Simulation summary

When the reaction Si-O + NH3 → Si-NH2 + H-O of one molecule with one Si-O bond in amorphous SiOCN with 11% H (modelled as Si40O40N18C10H14) (mean over 3 typical bonds) is calculated with PBE0-D3(BJ) on r²SCAN+rVV10 geometries (remark: barely checked against measurements; the glass is a bond-switching model; probably about 0.2 eV too low, to judge by coupled cluster on molecules; at some sites the attacked bond doesn't fully break; at some sites the search may have missed a lower form), the energy of the activated complex relative to the free gas and the bare glass is 2.16 eV and the barrier to reaction from the molecule's energetically most favourable state beside the bond is 2.73 eV.
When the Te$_{\mathrm{O}}$ defect in alpha-quartz silica (μ$_{tot}$(q = +3) = 1 μB, μ$_{tot}$(q = +2) = 2 μB) is calculated with DD-r²SCAN (remark: it has rearranged away from the named sites; an unsure charge correction; the carrier changes its orbital on the way; one vibration describes it poorly; from an extrapolated curve; such barriers missed their lab check, and real ones can be far lower), the E$_{b}$,p (classical, CC diagram, q = +2 before capture) is 0.01 eV.
We ran rev-vdW-DF2 on an ordered monolayer of the amine C6H7N (R-NH2 → RNH2*, R = phenyl) on pristine TiN(100) (areal density 4.48 nm⁻², 2-molecule supercell) (remark: this kind of calculation missed its lab check; such tilts were far too large) and found that its tail tilt ⟨θ⟩ from the surface normal is 33.5 degrees.
We ran r²SCAN+rVV10 on the reaction N2H4(g) + H* → N2H3* + H2(g) (exchange with a surface group; the molecule's H atom bonds to the surface group's H atom, and the rest of the molecule stays on the surface) at a surface Ga atom on otherwise clean GaN(10-10) (1.32 nm² cell) and found that its d(H–H) at the TS (bond formed) is 1.15 Å, its TS bond length of the N–H bond that is cleaved is 1.20 Å, its TS bond length of the Ga–H bond that is cleaved is 2.05 Å and its lower bound on the size of the imaginary frequency along the reaction coordinate at the TS is 1325 cm^-1.
When the reaction B-O + H2O → B-OH + H-O of one molecule with one B-O bond in B-doped silica glass with B/Si = 4/15 (simulated as Si$_{30}$B$_{8}$O$_{72}$) (reacted state of one typical bond of 1.36 Å, first shell of 3 O around the attacked B and 1 B + 1 Si around the departing O, whose bond angle is 125°) is calculated with r²SCAN+rVV10 (remark: the glass is a bond-switching model), the r(B_attacked–O_leaving) is 2.27 Å, the r(B_attacked–O_molecule) is 1.36 Å, the d(O_molecule–H_transferred) is 3.16 Å and the d(O_leaving–H_transferred) is 0.97 Å.
When a substitutional nitrogen impurity (N_O) in amorphous In$_{2}$O$_{3}$ (O site originally coordinated by three In atoms at 2.02, 2.10 and 2.16 Å) is calculated with HISS (remark: a learned potential made the glass; not checked against measurements, and a related check on crystals missed; one site in one model), the (+/−) charge transition level below the CBM is 0.60 eV and the (+/−) charge transition level above the VBM is 2.48 eV.
When an O atom (bonded to 2 Ga and 1 Zn; 2.97 Å from the defect) at an O vacancy holding one H (charge +1; as H on metal; the missing O was bonded to 2 In and 2 Zn; nearest metals In at 2.0 Å, Zn at 2.2 Å, In at 2.2 Å, Zn at 2.3 Å and Ga at 3.4 Å) in amorphous InGaZnO4 of low density (5.24 g/cm³) is calculated with r2SCAN (remark: such values missed their lab check; a learned potential made the glass), the ¹⁷O QCC (C_Q) is 4.15 MHz and the η (EFG) is 0.69.
We ran optB88-vdW//rev-vdW-DF2 on CH$_{3}$C(CH$_{2}$)CCH adsorbed on CsCl-type RuSi(110) with Ru/Si termination (remark: the same calculation in rev-vdW-DF2 missed its lab check) and found that its E$_{ads}$ (negative if bound) is -2.35 eV and its formation energy referenced to gas-phase CH$_{4}$ and H$_{2}$ is 4.94 eV.
When the gas-phase reaction TaF5(NCMe) → TaF5 + MeCN (NCMe: acetonitrile) is calculated with CCSD(T)//PBE0-D3(BJ) (remark: not checked against measurements), the bond dissociation enthalpy, ΔH_298 is 93.8 kJ mol⁻¹.
When an isolated pair of neutral Ge and Tl atoms (lowest electronic state found, relative to the separate atoms) is calculated with scalar-relativistic Hartree-Fock (remark: not checked against measurements), the pair interaction energy at an interatomic distance of 0.8 Å is 567.2 eV, the pair interaction energy at an interatomic distance of 0.9 Å is 352.7 eV and the pair interaction energy at an interatomic distance of 1 Å is 221.4 eV.
We ran r²SCAN + harmonic transition-state theory on an unsaturated bond on a Ge atom bonded to three other Ge atoms, close to the interface of HfO$_{2}$ on Ge(001) (0.7 Å into the Ge from interface 2, the lower (001) face of Ge against HfO2, total charge +1, reaction: Ge-H + H in a bond of the channel → bare Ge + H2) (remark: one path at one site in one model; an end point may not be fully relaxed; may include a change elsewhere in the stack; more than one step, with one saddle converged; the reactants have a lower arrangement; only H's modes are counted; no tunnelling; not checked against measurements) and found that its hydrogen/deuterium rate ratio of the forward reaction at 125 °C is 2.3 and its hydrogen/deuterium rate ratio of the forward reaction at 400 °C is 1.8.
When Co$_{3}$O$_{4}$ (cobalt(II,III) oxide) in Fd-3m is calculated with r²SCAN+rVV10//rev-vdW-DF2 (remark: not checked against measurements; open d shells are described poorly without a U), the harmonic formation enthalpy at 298 K relative to solid Co and gaseous O$_{2}$ at 1 bar is -1.420 eV per atom.
We ran B2GP-PLYP-D3(BJ)//ωB97X-D3(BJ) on the gas-phase dissociative ionization e⁻ + AlH2(OSiMe3) → AlH(OSiMe3)⁺ (rearranged) + H + 2 e⁻ (remark: not checked against measurements) and found that its thermochemical threshold at 0 K is 9.99 eV.
When thermally driven ALD of ruthenium on the (10-15) face of Ru by successive exposures to Cp2Ru, O$_{2}$ and H$_{2}$ (doses: 10 Pa for 2 s then 100 Pa for 10 s then 100 Pa for 10 s, with 5 s purges) is calculated with a mean-field microkinetic model on rev-vdW-DF2 (worse than guessing on published processes) (remark: this model missed its lab check; every site acts as a step edge in the model; the precursor already loosens a ligand as it lands; the model has no sink for the precursor's carbon, so any that stays limits growth; no sign that the precursor is stable; the precursor may go on decomposing, so the real window may end far lower; the film may be impure), the high-temperature end of the ALD window for a scan from 50 to 400 °C is 400 °C.
When gas-phase HI activation by Rh(CH$_{2}$CHCH$_{2}$)(CO)$_{2}$ through oxidative addition to yield RhH(CH$_{2}$CHCH$_{2}$)I(CO)$_{2}$ is calculated with ωB97M-V//ωB97X-D3(BJ) (remark: this method missed its lab check on activation energies; part of the path wasn't followed, so the barrier may be higher), the H(TS) − H(separated reactants) at 298 K on the singlet (S = 0) surface is -0.5 kJ mol⁻¹.
We ran B2GP-PLYP-D3(BJ)//ωB97X-D3(BJ) on gaseous tBuCl (name: tert-butyl chloride) (remark: the ion is at best metastable) and found that its adiabatic ionization potential is 10.30 eV.
We ran r²SCAN+rVV10 on a free-standing (010) film of 6 cation layers cut from antipolar orthorhombic (Pbca) Hf0.5Zr0.5O2 (indexed on a 10.0 × 5.2 × 5.1 Å cell, Hf and Zr in alternate planes, at -3% biaxial strain, bare) (remark: not checked against measurements) and found that its vertical distance from cation layer 1 to cation layer 2, counted from the surface and averaged over the upper and lower faces is 2.681 Å, its vertical distance from cation layer 2 to cation layer 3, counted from the surface and averaged over the upper and lower faces is 2.689 Å and its vertical distance from cation layer 3 to cation layer 4, counted from the surface and averaged over the upper and lower faces is 2.673 Å.
When an ordered monolayer of the thiol C11H22S (R-SH → RS* + H*, R = undec-10-enyl, H* on a surface anion) on anatase-type TiO$_{2}$ with a clean exposed (101) plane (areal density 2.58 nm⁻², 1-molecule supercell) is calculated with rev-vdW-DF2 (remark: this kind of calculation missed its lab check; such tilts were far too large; protons moved, so the layer isn't quite the equation's product), the tail-group tilt (from surface normal) is 63 degrees.
We ran PBEsol on interstitial B in zinc-blende AlAs in F-43m (charge +1) (remark: from a small supercell, whose images affect the defect strongly; rough, as a distortion around the defect is nearly unstable; rough, as it relaxed to another structure than r2SCAN's; that move may be an artifact of one k-point) and found that its radial force constant of the shortest B–As pair is 17.4 eV/Å², its radial force constant of the shortest B–Al pair is 6.9 eV/Å² and its bond-stretching force constant between boron and each of its 2nd to 4th closest aluminum atoms is 0.4 eV/Å².
When Al/Ta co-substituted Pca2₁ Hf$_{0.5}$Zr$_{0.5}$O$_{2}$ (Al on 3.12% of cation sites, Ta on 3.12% of cation sites) (unstressed, one Hf$_{15}$Zr$_{15}$AlTaO$_{64}$ SQS, uniform polarization inversion, SA-type oxygen displacement across the cation planes, Pbcm structure on the path) is calculated with HSE06 on r²SCAN+rVV10 geometries, the calculated band gap E$_{g}$ (at the transition state) is 5.28 eV.
When a free-standing rock-salt (Fm-3m) ZnO(100) slab with 5 cation layers (clean surface) is calculated with HSE06 on r²SCAN+rVV10 geometries (remark: not checked against measurements), the surface energy per unit area (mean of both faces) is 0.65 J/m2, the excess energy over wurtzite bulk (P63mc) is 413.5 meV per cation, the energy of the crystal that it was cut from relative to the bulk wurtzite (P63mc) phase is 265.5 meV per cation and the absolute difference in E$_{vac}$ between the top and bottom surfaces is 0.01 eV.
When regular Zn-O bond near the a-HfO$_{2}$/a-InGaZnO$_{4}$ interface (0.4 Å into the amorphous HfO2 from interface 1, total charge 0, reaction: among the atoms of Zn-O + HF, a step that breaks Ga-O, Ga-O, Zn-O, Zn-O, O-H, Hf-O and Hf-O and forms Zn-O, O-H and Hf-O) is calculated with HISS (remark: one path at one site in one model; a more direct path may be much lower; more than one step, with one saddle converged; not checked against measurements), the energy barrier from the initial state to the transition state is 2.18 eV and the reverse reaction barrier is 2.55 eV.
We ran harmonic transition-state theory on RPBE//rev-vdW-DF2 on SiBr$_{2}$CH$_{3}$(a) → CH$_{3}$(a) + SiBr$_{2}$(a) at the Si-terminated MoSi$_{2}$(112) surface, tetragonal polymorph and found that its log10 k$_{f}$(200 °C) in s⁻¹ is -6.8, its log10 k$_{f}$(300 °C) in s⁻¹ is -3.4, its log10 k$_{f}$(400 °C) in s⁻¹ is -1.0 and its lg(k$_{rev}$/s⁻¹) at 300 °C, site-normalised, unit coverages is -3.6.
When the band of the C-H stretch of CH3 bonded to N (mixed with the antisymmetric C-H stretch of CH3 bonded to N; the 2nd highest in wavenumber of 3 such; 3 modes per cell) at the reacting site after the step N-H* + Hf(NMe2)4 → N-Hf(NMe2)3* + HNMe2 on NH$_{2}$/NH-terminated β-Si$_{3}$N$_{4}$(0001) (6.0 NH$_{2}$ nm⁻², 6.0 NH nm⁻²) (1.5 nm² supercell) is calculated with r²SCAN+rVV10 (remark: such values missed their lab check in r2SCAN+rVV10; the product may have lower forms), the mean harmonic wavenumber weighted by IR intensity is 2948 cm^-1, the anharmonic frequency (Morse estimate) is 2818 cm^-1 and the harmonic freq. (deuterated, H → D) is 2177 cm^-1.